Computed values

| Crystal | Method | Remark | Result |
|---|---|---|---|
| the gas-phase reaction TiCl3(OiPr) → TiHCl3 + Me2CO | transition-state theory on CCSD(T)//PBE0-D3(BJ) | not checked against measurements; the saddle lies below the separated products; a structure keeps a stray imaginary mode | log10 of the high-pressure-limit unimolecular rate constant k∞ in s⁻¹ at 200 °C -10.2; log10 of the high-pressure-limit unimolecular rate constant k∞ in s⁻¹ at 300 °C -6.0; log10 of the high-pressure-limit unimolecular rate constant k∞ in s⁻¹ at 400 °C -3.1 |
| gas-phase dissociative ionization e⁻ + ZrCl2(OtBu) → ZrCl2 + OtBu⁺ (rearranged) + 2 e⁻ | PBE0-D3(BJ)//ωB97X-D3(BJ) | not checked against measurements | thermodynamic threshold energy at 0 K 11.15 eV |